* Sr$_{3}$Cu$_{2}$Fe$_{2}$O$_{5}$S$_{2}$ in I4/mmm, tetragonal: r2SCAN hole mass (in the ab plane) 0.95 m_e